{"compound": "SiO2(101) (α-cristobalite, single SiOH: 4.9 nm⁻²)", "system": "N atom (in C12H34N4Zr; bonded to 2 C and Zr; one of 2 alike) of reacted Zr(NEtMe)4 (turned into C12H34N4Zr (with H2 from the slab, on O)), surface concentration Γ = 0.61 nm⁻²", "method": "r²SCAN+rVV10", "remark": "other products may be lower", "shortest N-C bond distance [angstrom]": 1.45, "d_max(N–C) [angstrom]": 1.46, "internuclear distance of the nitrogen-zirconium bond [angstrom]": 2.04, "vertical offset Δz from the highest non-H atom of the pre-adsorption surface [angstrom]": 2.7}